With RPBE ΔSCF on r2SCAN+rVV10 geometries, we obtain for a surface Ru atom (bonded to 6 Al and 4 Ru, and to 2 C of the adsorbate; 0.2 Å above the adsorbate-free surface's top heavy atom; one of 2 alike) beside intact adsorbed pyridine on clean RuAl(110) (1.00 nm⁻² coverage) (remark: its lab check passed, but had no case like this) a Ru 3d5/2 BE shift from the substrate signal of 0.24 eV.